DFT results

When Se$_\text{Te}$ (site 1 of 2) in CdMgTe$_2$ in Pmc2$_1$ (12.5% Se-doped) is calculated with evGW@r2SCAN, the computed largest gap near E$_F$ is 2.443 eV and the computed ε(lowest unoccupied) − ε(highest occupied) is 2.443 eV. When the (110) surface of Ti3Sn in Cmcm (5.0 Å film) is calculated with r²SCAN, the mean NN distance is 2.623 Å, the extent of the slab's atomic coordinates along the surface normal is 3.637 Å and the min. internuclear distance is 2.542 Å. We ran TM on In3Te in R-3m (remark: doubtful: it includes the strain energy of another functional's geometry) and found that its ΔH$_f$ is -0.06 eV per atom. When La4AlGa3O12 in P-1 is calculated with r²SCAN, the computed band gap is 4.81 eV.